Calculated properties

Task: estimate the PBEsol result for a neutral vanadium-on-Si antisite in VSr$_{3}$Si$_{2}$O$_{8}$ (P$\bar{3}$m1) (42-atom simulation cell).
Answer: net spin magnetisation per cell 10 μ_B and largest on-site spin moment 2.049 μ_B

Task: estimate the PBEsol result for a Cu atom occupying a Cd lattice site in CdCs$_{2}$S$_{2}$ (Ibam) (1 out of 6).
Answer: net spin magnetisation per cell 1 μ_B and largest on-site spin moment 0.341 μ_B

Q: What does PBEsol give for a neutral F monovacancy (1-fold site) in Pb$_{7}$F$_{12}$Cl$_{2}$ (P$\bar{6}$) (42-atom simulation cell)?
A: The net spin magnetisation per cell is 1 μ_B and the largest on-site spin moment is 0.087 μ_B.

Task: estimate the r2SCAN+D3(BJ)-ATM result for a Te atom occupying an I lattice site (next to 1 Ca and 2 Sr) in CaSrI$_{4}$ (P2/m) (1 out of 16).
Answer: net spin magnetisation per cell 1 μ_B and largest on-site spin moment 0.614 μ_B

Q: What does TASK give for a Mo atom occupying a Tc lattice site in TcCa$_{2}$LiH$_{6}$ (Fm$\bar{3}$m) (1 out of 4)?
A: The net spin magnetisation per cell is 1 μ_B and the largest on-site spin moment is 0.793 μ_B.

Q: What does r2SCAN give for a neutral Fe monovacancy (site 2 of 2) in FeLiO$_{3}$ (P1) (30-atom simulation cell) (remark: not the ground state; doubtful: the run may have ended in a false, metastable or unconverged electronic or spin state)?
A: The net spin magnetisation per cell is 12 μ_B and the largest on-site spin moment is 2.240 μ_B.

Q: What does HSE06 give for a neutral P monovacancy in MgBaPF (P4/nmm) (64-atom simulation cell) (remark: doubtful)?
A: The net spin magnetisation per cell is 1 μ_B.

Q: What does PBEsol give for a S atom occupying a Cl lattice site (4-fold site) in LiRbCl$_{2}$ (Cmcm) (1 out of 24)?
A: The net spin magnetisation per cell is 1 μ_B and the largest on-site spin moment is 0.635 μ_B.